Calculated properties

At the PBEsol level, orthorhombic ordered Ge0.375Si0.625 in Pmm2 (+3% biaxial (001) strain at constant perpendicular cell length) shows an avg. NN distance rNN of 2.431 Å, a minimum distance from Si to its nearest neighbors of 2.415 Å and a d_max from Si to its first coordination shell of 2.453 Å.